La4Si2O7Se3 (I41/amd): calculated and measured properties

Density: calculated: DFT (r2SCAN) 5.71 g/cm³; hybrid DFT (HSE06) 5.75 g/cm³ | measured: 5.753 g/cm³ (tetragonal, calculated from X-ray cell)